Simulation summary

At the r2SCAN + SOC level, electron carriers in AlPt2Hf2Sb in I-42d, No. 122 (remark: The undoped crystal's own electrons and holes change the coefficient by 10 μV/K or more up to 10¹⁸ per cm³ at 900 K, and the second set's often at heavier doping and lower temperature too. Those values hang on the gap, and on giving electrons and holes the same relaxation time. HSE06 gives these bands a gap of 1.24 eV) shows a Seebeck coefficient α for a doping density of 1e+18/cm³ at 900 K of -576 μV/K, a Seebeck coefficient α for a doping density of 1e+19/cm³ at 900 K of -511 μV/K, a Seebeck coefficient α for a doping density of 1e+20/cm³ at 900 K of -319 μV/K and a Seebeck coefficient α for a doping density of 1e+21/cm³ at 900 K of -147 μV/K.
According to r2SCAN + SOC, electron carriers in FeSi-type RuSi (remark: The undoped crystal's own electrons and holes change the coefficient by 10 μV/K or more up to 10¹⁹ per cm³ at 300 K, up to 10²¹ at 600 K and up to 10²¹ at 900 K, and the second set's often at heavier doping and lower temperature too. Those values hang on the gap, and on giving electrons and holes the same relaxation time. HSE06 gives these bands a gap of 0.64 eV) has a Seebeck coefficient α for a doping density of 1e+18/cm³ at 900 K of -36 μV/K, a Seebeck coefficient α for a doping density of 1e+19/cm³ at 900 K of -38 μV/K, a Seebeck coefficient α for a doping density of 1e+20/cm³ at 900 K of -58 μV/K and a Seebeck coefficient α for a doping density of 1e+21/cm³ at 900 K of -169 μV/K.
At the HSE06 + SOC level, electrons in Ag3TaS4 in P-43m shows a Seebeck coefficient α for a doping density of 1e+18/cm³ at 900 K of -709 μV/K, a Seebeck coefficient α for a doping density of 1e+19/cm³ at 900 K of -511 μV/K, a Seebeck coefficient α for a doping density of 1e+20/cm³ at 900 K of -317 μV/K and a Seebeck coefficient α for a doping density of 1e+21/cm³ at 900 K of -136 μV/K.
At the r2SCAN + SOC level, p-type carriers in AgScSe2O8 in C2/m, No. 12 (remark: The holes are so heavy that they may hop rather than move in bands, which the calculation assumes) shows a Seebeck coefficient α for a doping density of 1e+18/cm³ at 900 K of 799 μV/K, a Seebeck coefficient α for a doping density of 1e+19/cm³ at 900 K of 601 μV/K, a Seebeck coefficient α for a doping density of 1e+20/cm³ at 900 K of 402 μV/K and a Seebeck coefficient α for a doping density of 1e+21/cm³ at 900 K of 199 μV/K.
At the HSE06 + SOC level, electrons in Mg2C3 in Pnnm shows a Seebeck coefficient α for a doping density of 1e+18/cm³ at 900 K of -627 μV/K, a Seebeck coefficient α for a doping density of 1e+19/cm³ at 900 K of -429 μV/K, a Seebeck coefficient α for a doping density of 1e+20/cm³ at 900 K of -236 μV/K and a Seebeck coefficient α for a doping density of 1e+21/cm³ at 900 K of -84 μV/K.
At the r2SCAN + SOC level, electron carriers in Sr2P2Se6 in P21/c, No. 14 shows a Seebeck coefficient α for a doping density of 1e+18/cm³ at 900 K of -746 μV/K, a Seebeck coefficient α for a doping density of 1e+19/cm³ at 900 K of -548 μV/K, a Seebeck coefficient α for a doping density of 1e+20/cm³ at 900 K of -350 μV/K and a Seebeck coefficient α for a doping density of 1e+21/cm³ at 900 K of -155 μV/K.
At the HSE06 + SOC level, p-type carriers in Sr6YRhB6O18 in R-3, No. 148 (remark: The holes are so heavy that they may hop rather than move in bands, which the calculation assumes) shows a Seebeck coefficient α for a doping density of 1e+18/cm³ at 900 K of 774 μV/K, a Seebeck coefficient α for a doping density of 1e+19/cm³ at 900 K of 576 μV/K, a Seebeck coefficient α for a doping density of 1e+20/cm³ at 900 K of 377 μV/K and a Seebeck coefficient α for a doping density of 1e+21/cm³ at 900 K of 172 μV/K.
According to r2SCAN + SOC, p-type carriers in CdAg2SiTe4 in I-42m, No. 121 (remark: The undoped crystal's own electrons and holes change the coefficient by 10 μV/K or more up to 10¹⁸ per cm³ at 600 K and up to 10¹⁹ at 900 K, and the second set's often at heavier doping and lower temperature too. Those values, of which some even have their sign reversed, hang on the gap, and on giving electrons and holes the same relaxation time. r2SCAN usually makes a gap too narrow. HSE06 gives these bands a gap of 0.90 eV) has a Seebeck coefficient α for a doping density of 1e+18/cm³ at 900 K of -33 μV/K, a Seebeck coefficient α for a doping density of 1e+19/cm³ at 900 K of 408 μV/K, a Seebeck coefficient α for a doping density of 1e+20/cm³ at 900 K of 264 μV/K and a Seebeck coefficient α for a doping density of 1e+21/cm³ at 900 K of 122 μV/K.
According to r2SCAN + SOC, holes in MgZnSi2P4 in I-4 has a Seebeck coefficient α for a doping density of 1e+18/cm³ at 900 K of 740 μV/K, a Seebeck coefficient α for a doping density of 1e+19/cm³ at 900 K of 542 μV/K, a Seebeck coefficient α for a doping density of 1e+20/cm³ at 900 K of 348 μV/K and a Seebeck coefficient α for a doping density of 1e+21/cm³ at 900 K of 174 μV/K.
At the HSE06 + SOC level, p-type carriers in IrBaNaH6 in F-43m, No. 216 (remark: The holes are so heavy that they may hop rather than move in bands, which the calculation assumes) shows a Seebeck coefficient α for a doping density of 1e+18/cm³ at 900 K of 837 μV/K, a Seebeck coefficient α for a doping density of 1e+19/cm³ at 900 K of 639 μV/K, a Seebeck coefficient α for a doping density of 1e+20/cm³ at 900 K of 440 μV/K and a Seebeck coefficient α for a doping density of 1e+21/cm³ at 900 K of 238 μV/K.
According to HSE06 + SOC, holes in NaZnP in P4/nmm has a Seebeck coefficient α for a doping density of 1e+18/cm³ at 900 K of 721 μV/K, a Seebeck coefficient α for a doping density of 1e+19/cm³ at 900 K of 523 μV/K, a Seebeck coefficient α for a doping density of 1e+20/cm³ at 900 K of 326 μV/K and a Seebeck coefficient α for a doping density of 1e+21/cm³ at 900 K of 140 μV/K.
According to r2SCAN + SOC, electron carriers in AgRhS2O8 in C2/m, No. 12 has a Seebeck coefficient α for a doping density of 1e+18/cm³ at 900 K of -798 μV/K, a Seebeck coefficient α for a doping density of 1e+19/cm³ at 900 K of -605 μV/K, a Seebeck coefficient α for a doping density of 1e+20/cm³ at 900 K of -406 μV/K and a Seebeck coefficient α for a doping density of 1e+21/cm³ at 900 K of -207 μV/K.
According to r2SCAN + SOC, electron carriers in HgRb2O2 in I4/mmm, No. 139 has a Seebeck coefficient α for a doping density of 1e+18/cm³ at 900 K of -764 μV/K, a Seebeck coefficient α for a doping density of 1e+19/cm³ at 900 K of -566 μV/K, a Seebeck coefficient α for a doping density of 1e+20/cm³ at 900 K of -368 μV/K and a Seebeck coefficient α for a doping density of 1e+21/cm³ at 900 K of -177 μV/K.
At the HSE06 + SOC level, electron carriers in SrBa5S6 in C2/m, No. 12 shows a Seebeck coefficient α for a doping density of 1e+18/cm³ at 900 K of -640 μV/K, a Seebeck coefficient α for a doping density of 1e+19/cm³ at 900 K of -442 μV/K, a Seebeck coefficient α for a doping density of 1e+20/cm³ at 900 K of -248 μV/K and a Seebeck coefficient α for a doping density of 1e+21/cm³ at 900 K of -86 μV/K.
At the HSE06 + SOC level, electron carriers in kiddcreekite WSnCu6S8 shows a Seebeck coefficient α for a doping density of 1e+18/cm³ at 900 K of -556 μV/K, a Seebeck coefficient α for a doping density of 1e+19/cm³ at 900 K of -363 μV/K, a Seebeck coefficient α for a doping density of 1e+20/cm³ at 900 K of -204 μV/K and a Seebeck coefficient α for a doping density of 1e+21/cm³ at 900 K of -108 μV/K.
According to r2SCAN + SOC, p-type carriers in AgYSeS in P21, No. 4 has a Seebeck coefficient α for a doping density of 1e+18/cm³ at 900 K of 588 μV/K, a Seebeck coefficient α for a doping density of 1e+19/cm³ at 900 K of 392 μV/K, a Seebeck coefficient α for a doping density of 1e+20/cm³ at 900 K of 210 μV/K and a Seebeck coefficient α for a doping density of 1e+21/cm³ at 900 K of 116 μV/K.
At the HSE06 + SOC level, holes in InNbB2O6 in Pmn21 shows a Seebeck coefficient α for a doping density of 1e+18/cm³ at 900 K of 734 μV/K, a Seebeck coefficient α for a doping density of 1e+19/cm³ at 900 K of 536 μV/K, a Seebeck coefficient α for a doping density of 1e+20/cm³ at 900 K of 339 μV/K and a Seebeck coefficient α for a doping density of 1e+21/cm³ at 900 K of 153 μV/K.
At the HSE06 + SOC level, electron carriers in Ta2SrBa3O9 in P-3m1, No. 164 shows a Seebeck coefficient α for a doping density of 1e+18/cm³ at 900 K of -745 μV/K, a Seebeck coefficient α for a doping density of 1e+19/cm³ at 900 K of -547 μV/K, a Seebeck coefficient α for a doping density of 1e+20/cm³ at 900 K of -351 μV/K and a Seebeck coefficient α for a doping density of 1e+21/cm³ at 900 K of -166 μV/K.
At the HSE06 + SOC level, p-type carriers in ScCuS2 in P3m1, No. 156 shows a Seebeck coefficient α for a doping density of 1e+18/cm³ at 900 K of 717 μV/K, a Seebeck coefficient α for a doping density of 1e+19/cm³ at 900 K of 519 μV/K, a Seebeck coefficient α for a doping density of 1e+20/cm³ at 900 K of 322 μV/K and a Seebeck coefficient α for a doping density of 1e+21/cm³ at 900 K of 140 μV/K.
According to r2SCAN + SOC, electron carriers in Nb2CaF12 in C2, No. 5 (remark: The electrons are so heavy that they may hop rather than move in bands, which the calculation assumes) has a Seebeck coefficient α for a doping density of 1e+18/cm³ at 900 K of -888 μV/K, a Seebeck coefficient α for a doping density of 1e+19/cm³ at 900 K of -689 μV/K, a Seebeck coefficient α for a doping density of 1e+20/cm³ at 900 K of -491 μV/K and a Seebeck coefficient α for a doping density of 1e+21/cm³ at 900 K of -292 μV/K.
At the HSE06 + SOC level, electrons in BaTe2O6 in Cmcm shows a Seebeck coefficient α for a doping density of 1e+18/cm³ at 900 K of -656 μV/K, a Seebeck coefficient α for a doping density of 1e+19/cm³ at 900 K of -458 μV/K, a Seebeck coefficient α for a doping density of 1e+20/cm³ at 900 K of -264 μV/K and a Seebeck coefficient α for a doping density of 1e+21/cm³ at 900 K of -96 μV/K.
At the r2SCAN + SOC level, electron carriers in ScAgP2S6 in P-31c, No. 163 shows a Seebeck coefficient α for a doping density of 1e+18/cm³ at 900 K of -800 μV/K, a Seebeck coefficient α for a doping density of 1e+19/cm³ at 900 K of -601 μV/K, a Seebeck coefficient α for a doping density of 1e+20/cm³ at 900 K of -402 μV/K and a Seebeck coefficient α for a doping density of 1e+21/cm³ at 900 K of -201 μV/K.
At the r2SCAN + SOC level, holes in pseudowollastonite-type BaGeO3 in C2/c (remark: The holes are so heavy that they may hop rather than move in bands, which the calculation assumes) shows a Seebeck coefficient α for a doping density of 1e+18/cm³ at 900 K of 848 μV/K, a Seebeck coefficient α for a doping density of 1e+19/cm³ at 900 K of 650 μV/K, a Seebeck coefficient α for a doping density of 1e+20/cm³ at 900 K of 452 μV/K and a Seebeck coefficient α for a doping density of 1e+21/cm³ at 900 K of 254 μV/K.
At the r2SCAN + SOC level, electrons in HoOCl in P4/nmm shows a Seebeck coefficient α for a doping density of 1e+18/cm³ at 900 K of -709 μV/K, a Seebeck coefficient α for a doping density of 1e+19/cm³ at 900 K of -512 μV/K, a Seebeck coefficient α for a doping density of 1e+20/cm³ at 900 K of -321 μV/K and a Seebeck coefficient α for a doping density of 1e+21/cm³ at 900 K of -177 μV/K.
At the r2SCAN + SOC level, electron carriers in CuAs3O8 in C2/m, No. 12 (remark: The undoped crystal's own electrons and holes change the coefficient by 10 μV/K or more up to 10¹⁹ per cm³ at 300 K, up to 10²⁰ at 600 K and up to 10²⁰ at 900 K, and the second set's often at heavier doping and lower temperature too. Those values hang on the gap, and on giving electrons and holes the same relaxation time. r2SCAN usually makes a gap too narrow. HSE06 gives these bands a gap of 0.96 eV) shows a Seebeck coefficient α for a doping density of 1e+18/cm³ at 900 K of -121 μV/K, a Seebeck coefficient α for a doping density of 1e+19/cm³ at 900 K of -121 μV/K, a Seebeck coefficient α for a doping density of 1e+20/cm³ at 900 K of -120 μV/K and a Seebeck coefficient α for a doping density of 1e+21/cm³ at 900 K of -63 μV/K.
According to r2SCAN + SOC, electron carriers in MgKP in P4/nmm, No. 129 has a Seebeck coefficient α for a doping density of 1e+18/cm³ at 900 K of -497 μV/K, a Seebeck coefficient α for a doping density of 1e+19/cm³ at 900 K of -307 μV/K and a Seebeck coefficient α for a doping density of 1e+20/cm³ at 900 K of -170 μV/K.
According to r2SCAN + SOC, electron carriers in GaScSr2S5 in Cmc21, No. 36 has a Seebeck coefficient α for a doping density of 1e+18/cm³ at 900 K of -635 μV/K, a Seebeck coefficient α for a doping density of 1e+19/cm³ at 900 K of -437 μV/K, a Seebeck coefficient α for a doping density of 1e+20/cm³ at 900 K of -245 μV/K and a Seebeck coefficient α for a doping density of 1e+21/cm³ at 900 K of -84 μV/K.
At the r2SCAN + SOC level, electrons in CsNa2Be6(BO3)5 in C2 shows a Seebeck coefficient α for a doping density of 1e+18/cm³ at 900 K of -563 μV/K, a Seebeck coefficient α for a doping density of 1e+19/cm³ at 900 K of -366 μV/K and a Seebeck coefficient α for a doping density of 1e+20/cm³ at 900 K of -178 μV/K.
According to r2SCAN + SOC, p-type carriers in Hg2GeSiP4 in I-4, No. 82 (remark: The undoped crystal's own electrons and holes change the coefficient by 10 μV/K or more up to 10¹⁸ per cm³ at 900 K, and the second set's often at heavier doping and lower temperature too. Those values hang on the gap, and on giving electrons and holes the same relaxation time. r2SCAN usually makes a gap too narrow. HSE06 gives these bands a gap of 1.43 eV) has a Seebeck coefficient α for a doping density of 1e+18/cm³ at 900 K of 647 μV/K, a Seebeck coefficient α for a doping density of 1e+19/cm³ at 900 K of 476 μV/K, a Seebeck coefficient α for a doping density of 1e+20/cm³ at 900 K of 290 μV/K and a Seebeck coefficient α for a doping density of 1e+21/cm³ at 900 K of 137 μV/K.
According to HSE06 + SOC, p-type carriers in β-SrSi2 has a Seebeck coefficient α for a doping density of 1e+18/cm³ at 900 K of -3 μV/K, a Seebeck coefficient α for a doping density of 1e+19/cm³ at 900 K of -3 μV/K, a Seebeck coefficient α for a doping density of 1e+20/cm³ at 900 K of -3 μV/K and a Seebeck coefficient α for a doping density of 1e+21/cm³ at 900 K of -2 μV/K.
According to r2SCAN + SOC, electron carriers in CaSO4 in P6422, No. 181 has a Seebeck coefficient α for a doping density of 1e+18/cm³ at 900 K of -582 μV/K, a Seebeck coefficient α for a doping density of 1e+19/cm³ at 900 K of -384 μV/K, a Seebeck coefficient α for a doping density of 1e+20/cm³ at 900 K of -196 μV/K and a Seebeck coefficient α for a doping density of 1e+21/cm³ at 900 K of -60 μV/K.
According to r2SCAN + SOC, electron carriers in CuPt-ordered GaAs0.5P0.5 has a Seebeck coefficient α for a doping density of 1e+18/cm³ at 900 K of -651 μV/K, a Seebeck coefficient α for a doping density of 1e+19/cm³ at 900 K of -455 μV/K, a Seebeck coefficient α for a doping density of 1e+20/cm³ at 900 K of -273 μV/K and a Seebeck coefficient α for a doping density of 1e+21/cm³ at 900 K of -131 μV/K.